First-principles data

formula, space group, case, functional, remark, average nearest-neighbor outward relaxation at the defect site [Å], maximum host-atom displacement [Å]
SnAl2O4, Ama2, "Sn_Al (q = 0), supercell size: 42 atoms", DFT-HSE06, -, 0.196, 0.589
ordered Ge0.0625Si0.9375, Amm2, "V_Si (q = 0) (site 3 of 11), supercell size: 32 atoms", DFT-r2SCAN, -, -0.028, 0.075
YScPt4Al2, P-6m2, "neutral Al vacancy, 32-atom cell", DFT-r2SCAN, -, 0.004, 0.100
VNi6In, P4/mmm, "v_In (q = 0), supercell size: 32 atoms", DFT-r2SCAN, -, -0.091, 0.160
NpCo2, Fd-3m, "V_Np (q = 0), supercell size: 24 atoms", DFT-PBEsol, doubtful, -0.067, 0.271
PtPdAg14, Amm2, "neutral Ag vacancy (site 4 of 7), 32-atom cell", DFT-r2SCAN, -, -0.030, 0.070
FePtNi, P4mm, "neutral Fe-on-Pt antisite (next to 5 Ni and 8 Pt), 24-atom cell", DFT-r2SCAN, -, -0.038, 0.143
Pb3SnS3Se, Cm, "neutral Pb vacancy (site 6 of 6), 48-atom cell", DFT-PBEsol, -, 0.111, 0.182